First-principles data

[r2SCAN + harmonic transition-state theory] O-vacancy defect near the interface between GeO₂ and Ge(001), 0.6 Å into the amorphous GeO2 from interface 1, total charge +1, reaction: among the atoms of Ge-H-Ge, a step that breaks Ge-H and forms Ge-Ge and O-H (remark: one path at one site in one model; a more direct path may be much lower; may include a change elsewhere in the stack; more than one step, with one saddle converged; the products have a lower arrangement; only H's modes are counted; no tunnelling; not checked against measurements): kinetic isotope effect on the reverse rate, hydrogen over deuterium (at 125 °C) = 4.2, kinetic isotope effect on the reverse rate, hydrogen over deuterium (at 400 °C) = 2.4